Compound & Space group & Theory & Calculated E_g (direct) [eV] \\
\hline
Cs2STe2Zn2 & C2/m, No. 12 & PBEsol & 1.684 \\